ScGaTeO6 in #163
functional: HSE06
computed E_g^dir: 5.32 eV
computed band gap with SOC: 5.27 eV
computed SOC-corrected minimum direct gap: 5.32 eV

Tutton salt K2Zn(SeO4)2·6H2O
functional: HSE06
computed E_g^dir: 6.08 eV
computed band gap with SOC: 6.04 eV

ScSb3S6 in #11
functional: HSE06
computed E_g^dir: 1.41 eV
computed band gap with SOC: 1.38 eV
computed SOC-corrected minimum direct gap: 1.38 eV

K2Tl2CdCl6 in #12
functional: HSE06
computed E_g^dir: 4.64 eV
computed band gap with SOC: 4.32 eV
computed SOC-corrected minimum direct gap: 4.43 eV

Rb2LaPuTe4 in #10
functional: HSE06
computed E_g^dir: 1.79 eV

Ra2MoF8 in #12
functional: HSE06
computed E_g^dir: 2.31 eV

K3InPu2O9 in #164
functional: HSE06
computed E_g^dir: 2.69 eV

Ba2BiPaO6 in #225
functional: HSE06
computed E_g^dir: 3.77 eV
computed band gap with SOC: 3.24 eV
computed SOC-corrected minimum direct gap: 3.54 eV

NiGaF6 in #148
functional: HSE06
computed E_g^dir: 3.53 eV

ZnInF3 in Pm-3m
functional: HSE06
computed E_g^dir: 3.95 eV
computed band gap with SOC: 3.57 eV

Cs2SbH in #62
functional: HSE06
computed E_g^dir: 1.83 eV
computed band gap with SOC: 1.69 eV
computed SOC-corrected minimum direct gap: 1.77 eV

Ba2Cu2S3 in #12
functional: HSE06
computed E_g^dir: 1.98 eV
computed band gap with SOC: 1.49 eV

Na2SiN2 in #60
functional: HSE06
computed E_g^dir: 3.69 eV
computed band gap with SOC: 3.55 eV

Li2CoW2O8 in #2
functional: HSE06
computed E_g^dir: 4.04 eV
computed band gap with SOC: 3.99 eV
measured: optical gap 2.69 eV (powder, UV-visible spectroscopy)

C22H16F6N4O8S2U in #2
functional: HSE06
computed E_g^dir: 3.23 eV
computed band gap with SOC: 3.04 eV
computed SOC-corrected minimum direct gap: 3.04 eV

C16H16N2O3 in P-1
functional: HSE06
computed E_g^dir: 3.39 eV
computed band gap with SOC: 3.38 eV